1. SrReO3 (C2/m), (110) surface, 15.6 Å film: DFT (PBEsol) surface energy per unit area 0.8 J/m²
2. monoclinic ZrSnS2Se2 (Cm), Bi dopant on a Sn site (Bi_Sn) (5-fold site), 1 in 4: DFT (PBEsol) substitution energy E_sub 0.6 eV
3. perovskite rubidium copper trifluoride (I4/mcm), (100) face, 8.8 Å film: DFT (PBEsol) work function 6.1 eV
4. NbMoS2Se2 (Imm2), As substituting for S (next to 3 Nb), 1 in 8: DFT-LDA DOS within ~0.4 eV of EF 0.413 states/eV per atom
5. trigonal PtPd2Te6 (platinum palladium telluride) (P-3m1), neutral C at an interstitial site (C_i), 36-atom cell, from the pure elements: DFT (PBEsol) E_f 4.2 eV
6. orthorhombic ordered Hf4AuSi0.5Ge0.5C2 (Imm2): r2SCAN meta-GGA average distance from Si to its 6 nearest neighbors 2.816 Å
7. monoclinic Zr2TiC2 (zirconium titanium carbide) (C2/m), neutral vacancy on the C sublattice (V_C) (next to 1 Ti and 5 Zr), 30-atom cell, from the pure elements: SevenNet-l3i5 (machine-learned potential) E_f 1.9 eV
8. trigonal SrFe2O6 (strontium iron oxide) (P-31m): r2SCAN meta-GGA elastic stiffness coefficient c33 140.2 GPa, elastic stiffness coefficient c44 45.16 GPa, largest local spin magnetic moment μ_spin 2.470 μB, Poisson's ratio (Voigt–Reuss–Hill average) 0.311, longitudinal sound velocity vl (polycrystalline) 6.436 km/s, polycrystalline transverse sound velocity 3.373 km/s
9. orthorhombic ScNiP (scandium nickel phosphide) (Pnma), (010) face, 3.7 Å film: vdW-DF3-opt2 work function 3.8 eV
10. CN (Pnnm), Se substituting for N, 1 in 32: optB88-vdW total spin moment ms of the cell 1 μB, largest local spin magnetic moment μ_spin 0.365 μB
11. tetragonal BaZn2GeSi (I4mm), Sr dopant on a Ba site (Sr_Ba), 1 in 5: SG4 DOS within ~0.4 eV of EF 0.200 states/eV per atom
12. monoclinic MgZnSiO4 (Cm), neutral vacancy on the Si sublattice (V_Si) (site 2 of 2), 28-atom cell: HSE06 hybrid DFT (remark: doubtful) calculated largest energy gap near the Fermi level 1.701 eV